Crystal & Symmetry & Case & Theory & Remark & Result \\
\hline
non-crystalline In–Ga–Zn oxide with [In]:[Ga]:[Zn] = 2:1:2 & - & O atom (bonded to 2 In, 1 Ga and 1 Zn; 3.22 Å from the defect) at an O vacancy holding two H (charge 0; as two H on metals; the missing O was bonded to 3 In and 1 Zn; nearest metals In at 2.0 Å, Zn at 2.1 Å, In at 2.2 Å, In at 2.3 Å and Zn at 3.6 Å) & DFT-r2SCAN & not checked against measurements; a learned potential made the glass; with the core hole its sign may differ & initial-state ΔBE(O 1s) vs. the O mean in the defect-free film -0.34 eV; initial-state chemical shift of the O 1s XPS binding energy from the same atom's defect-free value 0.13 eV \\
amorphous indium-zinc oxide (1:1 In:Zn) & - & In atom (bonded to 5 O; to 4 O without the defect; 3.03 Å from the defect) at an O vacancy (charge +2; the missing O was bonded to 2 In and 2 Zn; nearest metals Zn at 2.1 Å, In at 2.3 Å, Zn at 2.5 Å, In at 3.0 Å and In at 3.6 Å) & HSE06 on r2SCAN geometries & such values missed their lab check, which had only other elements; a learned potential made the glass; includes a lasting rearrangement of the glass & ¹¹⁵In C_Q -356 MHz \\
wurtzite GaN & P63mc & Nb on Ga's site, charge 0, spin 1, about C3v symmetry, nucleus: N with 3 Ga at 1.93 to 1.94 Å and 1 Nb at 2.07 Å, 2.07 Å from the atom with the most spin, mean of 3 alike & DFT-HSE06 & - & ¹⁴N Fermi contact hyperfine constant -2.57 MHz; ¹⁴N anisotropic hyperfine constant b (A∥ = a + 2b) 0.66 MHz; quadrupolar coupling constant C$_Q$ for nitrogen-14 -1.51 MHz; nuclear quadrupole coupling asymmetry η 0.19; Voronoi atomic spin population ρ 0.062 electrons; integrated s spin density inside the atomic PAW sphere -0.002 electrons \\
orthorhombic ScSi (scandium monosilicide) & Cmcm & vacancy on the Sc sublattice next to an interstitial C atom & DFT-r2SCAN & not checked against measurements; only metastable, as the same atoms are lower as a pair & formation energy relative to the most stable C site in the extreme Sc-rich limit, where a native defect has zero formation energy 6.12 eV; formation energy relative to the most stable C site in the extreme Si-rich limit, where a native defect has zero formation energy 1.14 eV; relative formation energy of C (most stable site = 0) at chemical potentials midway between the two limits 2.93 eV \\
silicon-I & - & substitutional C next to substitutional Au, most stable geometry for each charge state & DD-r2SCAN & - & lowest diagonal component of the elastic dipole tensor in its principal axes, for charge state +1 and a Fermi level at the valence band edge (positive if it swells the crystal) -20.3 eV; intermediate principal component of the defect elastic dipole in charge state +1, Fermi energy at the valence-band maximum, positive for a defect that expands the host -20.3 eV; highest elastic dipole principal value for the defect with charge +1, Fermi level at the top of the valence band (expansion positive) 0.4 eV \\
amorphous indium-zinc oxide (1:3 In:Zn) & - & O atom (bonded to 3 In at 2.08 to 2.13 Å), defect-free, melt-quenched sample 5 & r2SCAN with semicore states & such values missed their lab check; a learned potential made the glass & electric quadrupole coupling constant C_Q of the O-17 nucleus 4.31 MHz \\
cubic Mo (molybdenum) & Im-3m & random distribution of Mn on the Mo sublattice, c = 12.0/100 per lattice site, FM starting guess & DFT-PBEsol & from only two cells & electronic density of states at the Fermi energy, N(E$_F$) 0.74 states/(eV atom) \\
bare GaAs(110) & - & C atom (bonded to 2 H, O and C; one of 4 alike) of intact adsorbed Si(OEt)4, coverage 0.74 per nm² & HSE06 ΔSCF on r2SCAN+rVV10 geometries & not checked against measurements; less sure, as electrons probably drifted into a level that the hole pulls down & C 1s binding energy shift relative to the C bonded to 2 H, O and C in Si(OEt)4 vapor -0.30 eV \\
4H-silicon carbide & - & vacancy on the C sublattice next to P replacing Si, hexagonal (h) Si site and quasicubic (k) C site, spin moment 0 μB (q = +3) and 1 μB (q = +2), metastable at q = +2 & DD-r2SCAN & the pair isn't bound at some charges & (3+/2+) thermodynamic transition level above the valence band edge 0.73 eV; (3+/2+) thermodynamic transition level below the conduction band edge 2.78 eV \\
solid C6H12BNO3 (SMILES C1C[N+]23CCO[B-]2(O1)OCC3) & - & molecular crystal, space group Pca21, 4 formula units per primitive cell & rev-vdW-DF2 & this method missed its lab check on differences between like compounds; the molecule's bonding changes as it leaves the crystal; this functional's sublimation energies depend on the pseudopotentials & sublimation energy at 0 K without ZPE 124.3 kJ mol⁻¹; ΔH$_{sub}$(298 K) 117.4 kJ mol⁻¹; negative of the intermolecular lattice energy 132.3 kJ mol⁻¹; negative of the monomer deformation energy in the crystal (−E$_{def}$) -8.0 kJ mol⁻¹ \\
amorphous Ga-Zn oxide (Ga:Zn = 1:1) & - & O atom (bonded to 3 Ga and 1 Zn; 3.84 Å from the defect) at an O vacancy (charge +2; the missing O was bonded to 2 Ga and 1 Zn; nearest metals Zn at 1.8 Å, Ga at 2.0 Å, Ga at 2.4 Å, Ga at 3.0 Å and Zn at 3.2 Å) & LAK on r2SCAN geometries & such values missed their lab check; a learned potential made the glass; the sign means little, as η is near 1 & electric quadrupole coupling constant C_Q of the O-17 nucleus 2.31 MHz \\
oxygen interstitial near the heterointerface of an amorphous Al$_2$O$_3$ film on amorphous SiO$_2$ & - & 0.3 Å into the amorphous SiO2 from interface 2, bonded to 1 Al + 1 O + 1 Si at charge 0, bonded to 3 Al at charge -2 & HISS & one site in one model; a metastable level in HSE06; its depth differs with its charge; the same calculation in HSE06 missed its lab check & defect level (0/-1) above E$_V$ of a-Al$_2$O$_3$ 2.92 eV; defect level (-1/-2) above E$_V$ of a-Al$_2$O$_3$ 2.07 eV \\
adsorbate-free Ru (0001) facet & - & surface Ru atom (bonded to 9 Ru, and to 2 C of the adsorbate; 0.1 Å above the adsorbate-free surface's top heavy atom) beside intact adsorbed 2,2,6,6-tetramethyl-3,5-heptanedione (enol), at a coverage of 0.63/nm² & RPBE ΔSCF on r2SCAN+rVV10 geometries & its lab check passed, but had no case like this & Ru 3d5/2 binding energy (referenced to the Fermi level, calibrated to one measured line) 279.70 eV; Ru 3d5/2 binding energy shift relative to the substrate peak -0.29 eV \\
diamond (carbon) & - & interstitial N atom, total magnetic moment 1 μB for q = 0 and 0 μB for q = -1 & HISS & such values missed their lab check & classical (Franck-Condon) emission energy for radiative electron capture at charge 0 1.37 eV; vertical absorption energy for exciting an electron from the defect at charge -1 to the conduction band 1.49 eV; photon energy of vertical emission on hole capture at charge -1, if radiative 4.53 eV; E$_{opt}$ (vertical), hole photoionization to the valence band from charge 0 4.65 eV \\
amorphous HfO$_2$/amorphous InGaZn$_4$O$_7$ heterostructure & - & O atom (bonded to 1 Ga at 1.84 Å and 3 Zn at 2.01 to 2.13 Å; 3.0 Å from the defect's centre; 4.0 Å into the amorphous InGaZn4O7 from the interface) at an O vacancy with added 2 F (charge 0; 1.3 Å into the amorphous InGaZn4O7 from the interface) in a stack & PBEsol ΔSCF on HSE06 geometries & atoms' shifts narrowly missed their lab check; one small model of the interface & O 1s XPS peak shift toward higher binding energy from the average position inside the amorphous InGaZn$_4$O$_7$ before the defect is introduced -0.05 eV; O 1s binding energy shift due to initial-state effects, relative to the line averaged over the interior of the amorphous InGaZn$_4$O$_7$ before the defect is introduced -0.20 eV; ΔBE(O 1s), final-state component, w.r.t. avg. BE inside defect-free a-InGaZn$_4$O$_7$ 0.15 eV \\
aqueous-phase OH⁻ attack cleaving the Hf–N linkage of the HfF$_3$-NH$_2$ cluster representing an oxidized hafnium nitride surface & - & hydrolysis reaction, 3 additional explicit waters, etchant concentration 1 mol/L & DLPNO-CCSD(T)/CBS//B3LYP-D4 plus ωB97M-V/SMD solvation & this method missed its lab check; the change with temperature is unreliable; the metal has fewer neighbors than in many solids, so may react far more easily than its film; the metal may hold too few waters; ωB97M-V's barriers on metals are below measured ones & log10 k (Eyring, per bond, k in s⁻¹, 80 °C, 1 M etchant) 4.4 \\
wurtzite AlN with Be on 25% of the cation sites and Si on 25% of the cation sites & - & stress-free, one quasi-random Al24Be12Si12N48 cell, lowest unconstrained path found for polarization reversal in 48 formula units & DFT-r2SCAN & not checked against measurements & ferroelectric switching barrier 83.5 meV per formula unit \\
reaction AlH3(N(CH3)3)* → AlH3* + N(CH3)3* on Al/Ni-terminated NiAl(110) precovered with 1.2 iPr-dad per nm² & - & 1.64 nm² cell, iPr-dad: 1,4-diisopropyl-1,4-diazabutadiene & rev-vdW-DF2 & this method missed its lab check on clean surfaces' barriers; the barrier may be too high, as the path starts above the reactants' lowest state & activation energy (E$_a$) relative to the adsorbed reactant state 0.93 eV; apparent activation energy relative to the gas-phase reactant -0.85 eV \\
non-crystalline In–Ga–Zn oxide with [In]:[Ga]:[Zn] = 10:1:1 & - & O atom (bonded to 3 In; 3.07 Å from the defect) at interstitial H (charge -1; as H on metal; nearest metals Zn at 1.9 Å, Ga at 2.0 Å, In at 2.1 Å, In at 3.1 Å and In at 3.1 Å) & DFT-r2SCAN & such values missed their lab check; a learned potential made the glass; usually not the lowest form at this charge & electric quadrupole coupling constant C_Q of the O-17 nucleus 5.96 MHz; asymmetry parameter of the nuclear quadrupole interaction 0.17 \\
gaseous Pt(NH2)(acac) & - & name: (acetylacetonato)(amido)platinum & B2GP-PLYP-D3(BJ)//ωB97X-D3(BJ) & not checked against measurements; spin-contaminated & ionization energy without geometry relaxation 7.99 eV \\
c-boron nitride & - & vanadium replacing B, charge -1, spin 3/2, about C3v symmetry, nucleus: B with 4 N at 1.50 to 1.58 Å, 2.64 Å from the atom with the most spin, mean of 3 alike & r2SCAN on HSE06 geometries & - & e²qQ/h for ¹¹B -0.56 MHz; Voronoi atomic spin population ρ 0.031 electrons \\
one Br atom on free-standing single-layer 1H-WSe$_2$ with an opposite-face Se divacancy of minimal separation & - & - & r2SCAN+rVV10 & bonds of the sheet break open; new bonds form within the sheet; an electronic state is unsure; the atom probably desorbs more easily than it passes & zero-point energy correction to the permeation barrier from the adsorption site 0.00 eV \\
pristine C54 TiSi$_2$(001) & - & surface Si atom (bonded to 4 Ti and 3 Si, and to N of the adsorbate; 0.1 Å below the adsorbate-free surface's top heavy atom) beside intact adsorbed NH, at a coverage of 0.64/nm² & r2SCAN ΔSCF on r2SCAN+rVV10 geometries & its lab check passed, but had no case like this; the thin slab distorts; the surface is metastable, as it has a lower form & Si 2p3/2 binding energy (referenced to the Fermi level, calibrated to one measured line) 99.85 eV; Si 2p3/2 binding energy shift relative to the substrate peak 0.88 eV; Si 2p3/2 CLS in the initial-state approximation, relative to the substrate peak 0.83 eV; final-state term of ΔE$_B$(Si 2p3/2) relative to the substrate peak 0.05 eV \\
gaseous MoO(OH)4 & - & - & ωB97X-D3(BJ) & - & total dipole moment 3.19 D \\
TS3, Zr-O scission of Zr(OH)$_3$-OZr(OH)$_3$ (ZrO$_2$ cluster) by HF + H$_3$O⁺, aqueous & - & 3 further explicit waters, etchant at 1 mol/L, its parts already together, a path on which the metal first binds the new group; at this point: Zr-O breaks & B3LYP-D4/C-PCM & - & Zr–O distance to the leaving group 3.185 Å; absolute value of the imaginary frequency 117 cm-1 \\
SiH$_3$CH$_3$ adsorbed on Si-terminated Mo$_3$Si(110) precovered with 11.1 C per nm² & - & 1.35 nm² surface supercell & RPBE//rev-vdW-DF2 & the layer has a lower arrangement that the search missed; may include a further rebuilding of the surface; a rough estimate, and no saddle & penetration barrier through the adlayer, relative to the gas-phase molecule 0.77 eV \\
transition state of the gas-phase oxidative addition Pt(CH3)2(cod) + PH3 → PtH(CH3)2(PH2)(cod) & - & singlet path; cod: 1,5-cyclooctadiene & ωB97X-D3(BJ) & - & absolute value of the imaginary frequency 180 cm-1; sum of Hirshfeld charges on the atoms of the first reactant 0.06 e \\
wurtzite AlN & P63mc & Be on Al's site next to Y on Al's site, charge -1, atom: N with 1 Be at 1.74 Å, 2 Al at 1.83 Å and 1 Y at 2.13 Å, 1.7 Å from the defect & r2SCAN ΔSCF & such values missed their lab check & N 1s core-level shift (CLS) referenced to the ideal bulk crystal -1.56 eV; initial-state N 1s binding-energy shift with respect to the pristine crystal -1.42 eV; final-state relaxation contribution to the N 1s BE shift from the perfect-lattice value -0.14 eV \\
Al(CH$_3$)$_3$(ads) → Al(CH$_3$)$_2$(ads) + CH$_3$(ads) on Al-terminated ZrAl3-type ZrAl$_3$(110) & - & - & optB88-vdW//rev-vdW-DF2 & this method puts whole depositions too far uphill & ΔE of reaction with adsorbates at infinite separation 0.02 eV \\
gas-phase dissociation Hf(OMe)4(thf) → Hf(OMe)3(thf) + OCH3 & - & thf: tetrahydrofuran & r2SCAN-D4//ωB97X-D3(BJ) & not checked against measurements & energy required to break the bond at T = 0 K 4.85 eV \\
polar orthorhombic (Pca21) HfO$_2$ with Ba on 6.25% of the cation sites and Nb on 12.5% of the cation sites & - & fully relaxed, single Hf$_{26}$Nb$_4$Ba$_2$O$_{64}$ SQS & DFT (LDA) & not checked against measurements & a 5.216 Å; unit-cell dimension along the b axis 5.018 Å; lattice constant c 5.021 Å \\
Cu diffusion along the coincidence interface of Ru(0001) with O-terminated α-quartz SiO2(0001) & - & 13:4 lattice match, 13.9° rotation, strains of -0.9% and -0.9% in SiO$_2$ & RPBE & the same calculation in r2SCAN missed its lab check; an idealized interface & activation energy for migration of the Cu–vacancy pair on Ru sites along [2-1-10] 2.49 eV; activation energy for migration of the Cu–vacancy pair on Ru sites along [01-10] 2.49 eV; Cu interstitial(cy) migration barrier along [2-1-10] 0.79 eV; Cu interstitial(cy) migration barrier along [01-10] 0.79 eV \\